At the harmonic transition-state theory on r2SCAN+rVV10//rev-vdW-DF2 level, the reaction SiH3SiH2* → SiH3* + SiH2* on Mo/Si-terminated tetragonal MoSi2(110) (remark: the same calculation in rev-vdW-DF2 missed its lab check on barriers; an adsorbate has partly split) shows a log10 k_f(200 °C) in s⁻¹ of 6.1, a log10 k_f(300 °C) in s⁻¹ of 7.3 and a log10 k_f(400 °C) in s⁻¹ of 8.2.
According to scalar-relativistic Hartree-Fock, the Li–Ti pair (neutral atoms, isolated) (lowest electronic state found, unrestricted calculation) (remark: unlike r2SCAN's) has a number of excess majority-spin electrons at a distance of 0.15 Å of 5 and a number of excess majority-spin electrons at a distance of 1 Å of 3.